Calculated properties

Q: What does GGA-PBE give for SnSi3 in C2 (on the lattice of GeSi3)?
A: The mean density of states in a window of roughly ±0.2 eV centred on E_F is 0.216 states/eV per atom.

Task: estimate the GGA-PBEsol result for orthorhombic TaRuRhCo in Pmmm, #47 (+3% uniaxial strain along [010]).
Answer: mean density of states in a window of roughly ±0.2 eV centred on E_F 0.924 states/eV per atom, average Fermi velocity 3.732 10⁵ m/s, E(ε) − E(0) 9.334 meV atom⁻¹ and σ (uniaxial, tension positive) 7.479 GPa

Q: What does r²SCAN give for cubic CoTi in Pm-3m, #221?
A: The mean density of states in a window of roughly ±0.2 eV centred on E_F is 0.597 states/eV per atom, the spin polarization near the Fermi level is 65.99 % and the maximum local spin moment is 1.392 Bohr magnetons.

Task: estimate the AM05 result for tetragonal Sr2HfMnO6 in P4/mmm, #123 (started as Pmmm) (remark: doubtful).
Answer: mean density of states in a window of roughly ±0.2 eV centred on E_F 0.198 states/eV per atom and spin polarization near the Fermi level 95.53 %

Q: What does GGA-PBEsol give for orthorhombic ScInZr2N4 in Cmmm, #65?
A: The mean density of states in a window of roughly ±0.2 eV centred on E_F is 0.237 states/eV per atom.

Q: What does rev-vdW-DF2 give for cubic MoCo2 in Fd-3m, #227?
A: The mean density of states in a window of roughly ±0.2 eV centred on E_F is 1.736 states/eV per atom, the spin polarization near the Fermi level is -14.89 % and the maximum local spin moment is 0.473 Bohr magnetons.

Q: What does PBE+D3(BJ) give for rhombohedral Zn2AsBr in R-3m, #166?
A: The mean density of states in a window of roughly ±0.2 eV centred on E_F is 0.190 states/eV per atom and the average Fermi velocity is 7.229 10⁵ m/s.

Task: estimate the DFT-LDA result for trigonal Sn2SeTe3 in P3m1, #156.
Answer: mean density of states in a window of roughly ±0.2 eV centred on E_F 0.548 states/eV per atom